DFT results

monoclinic hafnium oxide, Ba on the Hf site adjacent to a vacancy on the O sublattice, charge -2, on the O site with 3 Hf at 2.04 to 2.14 Å, atom: Ba with 8 O at 2.39 to 3.37 Å, part of the defect | PBEsol ΔSCF on r2SCAN geometries (remark: such values missed their lab check, which had only other elements) | core-level Ba 3d binding-energy shift (relative to Ba on Hf's site at charge -2) 0.06 eV